With diffusion Monte Carlo on cohesion (with LDA's fixed nodes, against r²SCAN+rVV10), we obtain for monoclinic Br₂Ca₃Si (space group #12) a DMC correction to the cohesive energy of -0.32 eV/atom.
With diffusion Monte Carlo on cohesion (with LDA's fixed nodes, against r²SCAN), we obtain for C6H5N3 (space group P21/c) a DMC correction to the cohesive energy of -0.03 eV/atom.
With diffusion Monte Carlo on cohesion (with LDA's fixed nodes, against r²SCAN), we obtain for monoclinic AlRb₆Sb₃ (space group #11) a DMC correction to the cohesive energy of -0.02 eV/atom.
With diffusion Monte Carlo on cohesion (with LDA's fixed nodes, against r²SCAN), we obtain for tetragonal Na₂S₄SiSr (space group #121) a DMC correction to the cohesive energy of -0.02 eV/atom.
Calculations on orthorhombic Cl₂S₅Sb₄ (space group #62) with diffusion Monte Carlo on cohesion (with LDA's fixed nodes, against r²SCAN+rVV10) yield a DMC correction to the cohesive energy of -0.15 eV/atom.
Calculations on monoclinic NaO₆ScSi₂ (space group #15) with diffusion Monte Carlo on cohesion (with LDA's fixed nodes, against r²SCAN) yield a DMC correction to the cohesive energy of 0.02 eV/atom.
With diffusion Monte Carlo on cohesion (with LDA's fixed nodes, against r²SCAN), we obtain for hexagonal Br₂HSc (space group #194) a DMC correction to the cohesive energy of 0.02 eV/atom.
Calculations on sinoite (disilicon dinitride oxide) with diffusion Monte Carlo on cohesion (with LDA's fixed nodes, against r²SCAN) yield a DMC correction to the cohesive energy of 0.06 eV/atom.
Calculations on hexagonal sodium bromide (space group #194) with diffusion Monte Carlo on cohesion (with LDA's fixed nodes, against r²SCAN) yield a DMC correction to the cohesive energy of 0.11 eV/atom.
With diffusion Monte Carlo on cohesion (with LDA's fixed nodes, against r²SCAN), we obtain for cubic AsCa₃N (space group #221) a DMC correction to the cohesive energy of -0.23 eV/atom.
With diffusion Monte Carlo on cohesion (with LDA's fixed nodes, against r²SCAN), we obtain for monoclinic Al₂MgN₄Si (space group #7) a DMC correction to the cohesive energy of 0.02 eV/atom.
Calculations on tetragonal rubidium tetrafluoroaluminate (space group #127) with diffusion Monte Carlo on cohesion (with LDA's fixed nodes, against r²SCAN) yield a DMC correction to the cohesive energy of 0.07 eV/atom.
With diffusion Monte Carlo on cohesion (with LDA's fixed nodes, against r²SCAN+rVV10), we obtain for orthorhombic ClF₈OSb (space group #33) a DMC correction to the cohesive energy of -0.16 eV/atom.
Calculations on trigonal barium antimonate (space group #162) with diffusion Monte Carlo on cohesion (with LDA's fixed nodes, against r²SCAN) yield a DMC correction to the cohesive energy of 0.03 eV/atom.
Calculations on orthorhombic BaN₂Si (space group #64) with diffusion Monte Carlo on cohesion (with LDA's fixed nodes, against r²SCAN) yield a DMC correction to the cohesive energy of 0.01 eV/atom.
With diffusion Monte Carlo on cohesion (with LDA's fixed nodes, against r²SCAN), we obtain for monoclinic BK₃S₃ (space group #14) a DMC correction to the cohesive energy of 0.00 eV/atom.